First-principles data

| crystal | case | theory | remark | result |
|---|---|---|---|---|
| a-SiO2 (4.1 OH/nm²) | reaction O-H* + HfI4 → O-HfI3* + HI, in-plane cell area 1.45 nm² | rev-vdW-DF2//r2SCAN+rVV10 | r2SCAN+rVV10 missed its lab check on barriers; one patch of a glass that a learned potential made; the slab has a lower form | transition-state energy relative to the separated reactants -0.58 eV |
| clean ruthenium (0001) surface | reaction C2H5O* + H2 → EtOH + H* at a full inhibitor layer of ethanol (bound by EtOH → C2H5O* + ½ H2; 5.7 per nm²), in-plane cell area 1.57 nm² | optB88-vdW//r2SCAN+rVV10 | r2SCAN+rVV10 missed its lab check on layers' densities and losses; a barrierless path may exist; a higher saddle may lie on the way | transition-state energy relative to the separated reactants 0.27 eV; greatest barrier out of a local minimum on the reaction path 1.11 eV |